Q: What does LDA give for Mg2ZnO3 in C2/m (remark: doubtful: it includes the strain energy of another functional's geometry)?
A: The energy relative to the C2/m order with 50% unlike pairs is 5.548 meV/atom.